DFT results

According to DFT-PBE, PbSe2Sn (R-3m) (+3.6% uniaxial strain parallel to [11-20]) has an energy difference ΔE with respect to the unstrained lattice of 6.155 meV per atom and a longitudinal stress in uniaxial tension (+) or compression (−) of 1.959 GPa.

At the DFT-r2SCAN level, Al3Cu2Pt (P4/mmm) (sheared by +1.12% between the [001] and [100] axes) shows a density of states N(E) averaged over approximately E_F ± 0.2 eV of 0.249 states/eV per atom, an energy difference ΔE with respect to the unstrained lattice of 0.535 meV per atom and a τ_shear of 1.135 GPa.

At the SevenNet-0 (machine-learned potential) level, AlC3TaZr (C2/c) shows a shear modulus (VRH average) of 137.3 GPa, a Young's modulus (Voigt–Reuss–Hill average) of 343.4 GPa, a largest normal-mode wavenumber at the simulation cell's Brillouin-zone center of 748.0 cm⁻¹ and a total-energy difference E − E(ordered Imm2) of -7.580 meV per atom.

According to DFT-r2SCAN, HfN2Ru (P-6m2) (remark: doubtful) has an average v_F of 3.081 10⁵ m/s.